formula & space group & case & method & remark & result \\
\hline
WCrN$_2$ & Cm & (001) biaxial strain, ε = -0.75% & HSE06 hybrid DFT & - & maximum site-projected spin moment 3.156 Bohr magnetons \\
Co2AuSn & P4/mmm & +2% biaxial strain in the (100) plane, other dimensions held & PET-OMat-S (machine-learned potential) & without LO-TO splitting & highest Γ-point phonon frequency 202 cm⁻¹ \\
AlNi$_2$Sc$_3$ & P4/mmm & - & PET-OMat-S (machine-learned potential) & - & C$_{44}$ 56.25 GPa; ν$_{VRH}$ 0.290; aggregate compressional wave velocity V$_P$ 5.833 km/s; polycrystalline shear wave velocity 3.171 km/s; θ$_D$^el 408.8 K \\
Al$_2$InC & P6$_3$/mmc & at a pressure of 2 GPa & HSE06 hybrid DFT & - & theoretical bandgap 0.00 eV \\